1. cubic SrTiO3 (Pm-3m), interstitial Li: HSE06 (remark: a lower state may be missing; this method missed its lab check) most positive stable charge state 1 e, lowest stable charge state q 0.00 e
2. Al2SbAs (P-4m2), Rh on Al's site, an ordered alloy: HSE06 most positive stable charge state 1 e, lowest stable charge state q -1 e
3. rhombohedral BaTiO3 (R3m), Na on Ti's site: HSE06 most positive stable charge state 0.00 e, lowest stable charge state q -3 e
4. MgZn7Se8 (F-43m, #216), Sr substituting for Zn (Sr_Zn), an ordered alloy, on the 4b site with 4 Se neighbours at a mean 2.47 Å: DD-RSH-CAM (remark: a charge may not be stable; a further charge may be stable) most positive stable charge state 2 e, lowest stable charge state q 0.00 e